formula	case	theory	remark	result
low-density non-crystalline InGaZnO4 (mass density 5.24 g/cm³)	O atom (neighbours Ga at 1.93 Å (which has 4 O), Ga at 1.96 Å (4 O), Zn at 2.14 Å (4 O), In at 2.41 Å (5 O); 3.15 Å from the defect) at an O vacancy holding two H (charge 0; as two H on metals; the missing O was bonded to 2 In and 2 Zn; nearest metals Zn at 2.1 Å, In at 2.2 Å, Zn at 2.6 Å, In at 3.2 Å and Ga at 3.4 Å)	LAK ΔSCF on r2SCAN geometries	not checked against measurements; a learned potential made the glass; includes a lasting rearrangement of the glass	oxygen 1s core-level binding energy minus its mean value in the film without defects 0.85 eV
unsupported (101) nanosheet comprising 5 cationic layers of t-ZrO2 (P42/nmc)	Miller indices referred to a 3.6 × 3.6 × 5.2 Å cell, 6 H2O adsorbed per 45 Å² surface cell on each side	r2SCAN+rVV10	this method missed its lab check	surface energy σ (mean of both faces, relative to the crystal and free H2O at 0 K) -0.86 J/m^2; adsorption energy per H2O relative to the bare film (negative if favorable) -1.100 eV